## HRb3Te (space group Pm-3m)
r2SCAN+rVV10 results
formation energy: -0.86 eV/atom

## Y3AuAl3Ge2 (space group P-62m)
r2SCAN results
formation energy: -0.79 eV/atom

## EuCuO2 (space group R-3m)
r2SCAN+U results
formation energy: -2.24 eV/atom

## LiPd2S3 (space group R-3m)
r2SCAN+rVV10 results
formation energy: -0.58 eV/atom

## O7Rb2Si2Zr (space group P21/m)
r2SCAN results
formation energy: -3.04 eV/atom

## BC7Cu8O40Sr16 (space group P1)
r2SCAN results
formation energy: -2.24 eV/atom

## SrEuMgWO6 (space group F-43m)
r2SCAN results
formation energy: -3.00 eV/atom

## La3PtBi (space group Cmcm)
r2SCAN+rVV10 results
formation energy: -1.00 eV/atom